Task: estimate the r2SCAN+rVV10//rev-vdW-DF2 result for the surface step SiF2I2(ads) → SiF2I(ads) + I(ads) on CsCl-structured RuSi(110) with mixed Ru/Si termination (remark: the same calculation in rev-vdW-DF2 missed its lab check; it probably has a faster way to split).
Answer: transition-state level on the energy profile, with the gas-phase reactant as zero -0.50 eV

Q: What does HSE06 on r2SCAN geometries give for an O atom (bonded to 2 In and 1 Ga; to 3 In and 1 Ga without the defect; 3.29 Å from the defect) at an O vacancy holding one H (charge +1; as H on metal; the missing O was bonded to 2 In, 1 Ga and 1 Zn; nearest metals Zn at 2.1 Å, Ga at 2.2 Å, In at 2.6 Å, In at 2.7 Å and Ga at 3.3 Å) in low-density amorphous structure of InGaZnO4 at 4.75 grams per cubic centimetre (remark: such values missed their lab check; a learned potential made the glass)?
A: The NQCC C_Q for ¹⁷O is 2.44 MHz.

Q: What does PBEsol give for calcium- and zirconium-codoped wurtzite AlN, with 8.33% and 8.33% of cation sites occupied, respectively ((0001) film, +1% epitaxial strain, one Al40Ca4Zr4N48 SQS supercell) (remark: not checked against measurements)?
A: The a lattice parameter is 3.246 Å and the lattice constant c is 5.002 Å.

Task: estimate the optB88-vdW//rev-vdW-DF2 result for Ru(CO)2* on Ru(10-15) (remark: the same calculation in rev-vdW-DF2 missed its lab check).
Answer: reaction energy to form it from solid ruthenium and gaseous CH4, H2O and H2 1.76 eV

Q: What does LAK on r2SCAN geometries give for an In atom (bonded to 5 O; 3.54 Å from the defect) at an O vacancy holding one H (charge -1; as H on metal; the missing O was bonded to 1 In and 2 Zn; nearest metals Zn at 1.9 Å, Zn at 2.3 Å, Zn at 2.9 Å, In at 2.9 Å and Zn at 3.3 Å) in amorphous In-Ga-Zn-O (In:Ga:Zn = 1:1:2) (remark: such values missed their lab check, which had only other elements; a learned potential made the glass; it may ionize in a larger cell; metals trap two of the electrons, and in HSE06 such forms are almost never as stable as charge +1; includes a lasting rearrangement of the glass)?
A: The QCC C_Q for In-115 is -337 MHz.

Q: What does ωB97M(2) with measured sublimation enthalpies and rev-vdW-DF2's formation energy of the solid give for the reaction 15/4 [AlH(CH3)2]2(g) + TiI4(g) → Al3Ti(s) + 4 Al(CH3)2I(g) + 1/2 AlH2(CH3)(g) + 13/2 CH4(g) (remark: the same calculation in ωB97M-V missed its lab check)?
A: The enthalpy of reaction at 298 K is -2.85 eV.

Task: estimate the PBEsol (partly with r2SCAN force constants) + T-matrix and Boltzmann transport result for V on Si's site in diamond cubic Si [Fd-3m] (charge -1, 2 unpaired electrons, no free-carrier scattering, 1e20 defects/cm³) (remark: the same calculation in r2SCAN missed its lab check on dopants that give free carriers; leaves out scattering by the defect's spin or reorientation; from a small supercell, whose images affect the defect strongly).
Answer: κph at T = 200 K 99.5 W/m·K, κph at T = 400 K 52.1 W/m·K and κph at T = 600 K 36.0 W/m·K

Task: estimate the r2SCAN result for cobalt substituted on the Cu sublattice at the symmetric (112)[1-10] tilt grain boundary in θ-CuAl2 (solute coverage of 1.21 nm⁻²) (remark: may include another fault beside the boundary; a lower structure may exist).
Answer: nearest-neighbor Co-Al distance (shortest) 2.38 Å, nearest-neighbor Co-Cu distance (shortest) 2.54 Å and change in grain boundary normal expansion with respect to the clean boundary -0.03 Å